DFT results

At the B3LYP-D4/C-PCM level, TS2 for Ge–Si bond cleavage in GeH2(SiH3)-SiH3 (SiGe cluster model) by aqueous OH⁻ (no further explicit waters, etchant at 1 mol/L, direct path with no adduct; at this point: H transfer) shows a Ge-Si distance (bond to the leaving group) of 4.094 Å and a magnitude of the imaginary frequency of 1467 cm-1.
According to B3LYP-D4/C-PCM, the Ge(SiH3)(OH)2-SiH3 cluster model of SiGe at the third transition state of germanium–silicon bond scission by HF2⁻ in water (6 further explicit waters, etchant at 1 mol/L, associative path; at this point: 2 H transfers) has a Ge-Si distance (bond to the leaving group) of 5.744 Å and a magnitude of the imaginary frequency of 692 cm-1.
According to B3LYP-D4/C-PCM, the first transition state in the aqueous cleavage of the Ge-Si bond of Ge(SiH3)2(OH)-SiH3 (a cluster model of SiGe) by NH2O⁻ (3 further explicit waters, etchant at 1 mol/L, associative path; at this point: Ge-O forms and H transfer) has a Ge-Si distance (bond to the leaving group) of 2.381 Å, a magnitude of the imaginary frequency of 572 cm-1, a Ge-O distance (forming bond) of 2.695 Å and an angle between the forming bond and the bond to the leaving group of 71 degrees.
At the B3LYP-D4/C-PCM level, the second intermediate in the aqueous oxidation of the Ge-Si bond of Ge(OH)F2-SiH3 (a cluster model of SiGe) by peracetic acid (3 further explicit waters, etchant at 1 mol/L, multistep oxidation; at this point: with the bond broken and nothing in its place) shows a Ge-Si distance (bond to the leaving group) of 4.129 Å.
According to B3LYP-D4/C-PCM, the Ge(SiH3)(OH)F-SiH3 cluster model of SiGe at the third transition state of germanium–silicon bond scission by HF2⁻ in water (3 further explicit waters, etchant at 1 mol/L, associative path; at this point: 2 H transfers) has a Ge-Si distance (bond to the leaving group) of 4.182 Å and a magnitude of the imaginary frequency of 1019 cm-1.
At the B3LYP-D4/C-PCM level, TS2 for Ge–Si bond cleavage in Ge(OH)F2-SiH3 (SiGe cluster model) by aqueous OH⁻ (3 further explicit waters, etchant at 1 mol/L, associative path; at this point: Ge-Si breaks and H transfer) shows a Ge-Si distance (bond to the leaving group) of 3.533 Å and a magnitude of the imaginary frequency of 112 cm-1.
According to B3LYP-D4/C-PCM, the second intermediate in the aqueous oxidation of the Ge-Si bond of GeH3-SiH3 (a cluster model of SiGe) by H2O2 with F⁻ (3 further explicit waters, etchant at 1 mol/L, its parts already together, multistep oxidation; at this point: with the bond broken and nothing in its place) has a Ge-Si distance (bond to the leaving group) of 4.206 Å.
According to B3LYP-D4/C-PCM, the fourth transition state in the aqueous oxidation of the Ge-Si bond of Ge(SiH3)(OH)2-SiH3 (a cluster model of SiGe) by H2O2 (6 further explicit waters, etchant at 1 mol/L, multistep oxidation; at this point: Ge-O forms, O-O breaks and 2 H transfers) has a Ge-Si distance (bond to the leaving group) of 2.838 Å, a magnitude of the imaginary frequency of 153 cm-1, a Ge-O distance (forming bond) of 2.640 Å and an angle between the forming bond and the bond to the leaving group of 37 degrees.